Formula & Case & Theory & Remark & Result \\
\hline
AB-type thermal ALD of Mo on Mo(111) (A = bis(ethylbenzene)molybdenum, B = HCOOH) & doses: 10 Pa for 2 s then 100 Pa for 10 s, with 5 s purges, PhEt: ethylbenzene & a mean-field microkinetic model on RPBE//rev-vdW-DF2 (worse than guessing on published processes) & this model missed its lab check; the precursor already loosens a ligand as it lands; the model has no sink for the precursor's carbon, so any that stays limits growth; saturation is unsure, as dense layers rebuild the surface; no growth of Mo; that may be false, as this functional puts deposition too far uphill & net Mo growth per cycle (100 °C) 0.00 atoms/nm²; net Mo growth per cycle (400 °C) 0.022 atoms/nm² \\
MoSi2 thermal ALD using MoF5 as the first precursor and SiH3CH3 as the second, on the Mo/Si-terminated tetragonal MoSi2(110) substrate & doses: 10 Pa for 2 s then 100 Pa for 10 s, with 5 s purges & a mean-field microkinetic model on optB88-vdW//rev-vdW-DF2 (worse than guessing on published processes) & this model missed its lab check; growth from the precursor alone may be false; saturation is unsure, as dense layers rebuild the surface; self-limited growth, off the film's composition, with solid C favoured & net Mo growth per cycle (100 °C) 2.0 atoms/nm²; net Si growth per cycle (100 °C) 0.00 atoms/nm² \\
thermal ALD of Mo5Si3 on Si-terminated Mo5Si3(110) from Mo((CH3)3CN)2(N(CH3)2)2, then SiCl4, then H2 & doses: 10 Pa for 2 s then 100 Pa for 10 s then 100 Pa for 10 s, with 5 s purges & a mean-field microkinetic model on optB88-vdW//rev-vdW-DF2 (worse than guessing on published processes) & this model missed its lab check; growth from the precursor alone may be false; the model has no sink for the precursor's carbon, so any that stays limits growth; some by-products' volatility is assumed; saturation is unsure, as dense layers rebuild the surface; no growth of Mo5Si3, with solid Si3N4 favoured; that may be false, as this functional puts deposition too far uphill; not yet steady & net Mo growth per cycle (400 °C) 0.00 atoms/nm²; net Si growth per cycle (400 °C) 0.037 atoms/nm² \\
Mo2N deposited by thermal ALD (MoCl4 pulse, then H2 pulse, then NH3 pulse) on Mo/N-terminated β-Mo2N(001) & doses: 10 Pa for 2 s then 100 Pa for 10 s then 100 Pa for 10 s, with 5 s purges & a mean-field microkinetic model on r2SCAN+rVV10//rev-vdW-DF2 (worse than guessing on published processes) & this model missed its lab check; the model lacks some of a nitride's states, so a lack of growth may be false; saturation is unsure, as dense layers rebuild the surface; no growth of Mo2N; that may be false, as this functional puts deposition too far uphill & net Mo growth per cycle (100 °C) 0.00 atoms/nm²; net N growth per cycle (100 °C) 0.00 atoms/nm²; net Mo growth per cycle (200 °C) 0.00 atoms/nm²; net N growth per cycle (200 °C) 0.00 atoms/nm²; net Mo growth per cycle (300 °C) 0.00 atoms/nm²; net N growth per cycle (300 °C) 0.00 atoms/nm² \\